compound & system & functional & remark & ΔBE(Ti 2p3/2) vs. the substrate peak [eV] & initial-state Ti 2p3/2 chemical shift referenced to the substrate signal [eV] & final-state contribution to the Ti 2p3/2 core-level shift relative to the substrate peak [eV] \\
\hline
pristine TiN (100) facet & surface Ti atom (bonded to 5 N, and to N of the adsorbate; 0.1 Å below the adsorbate-free surface's top heavy atom; one of 2 alike) beside the adsorbed product of the step Hf(NEtMe)4 → Hf(NEtMe)3* + NEtMe*, coverage = 0.86/nm2 & r²SCAN ΔSCF on r²SCAN+rVV10 geometries & its lab check passed, but had no case like this; the product may have lower forms & -0.10 & -0.09 & -0.01 \\
bare C54-TiSi2(001) & surface Ti atom (bonded to 6 Si, and to N of the adsorbate; 0.1 Å below the adsorbate-free surface's top heavy atom) beside adsorbed atomic N, coverage 0.64 per nm² & r²SCAN ΔSCF on r²SCAN+rVV10 geometries & its lab check passed, but had no case like this; the thin slab distorts; the surface is metastable, as it has a lower form & 0.53 & 0.84 & -0.31 \\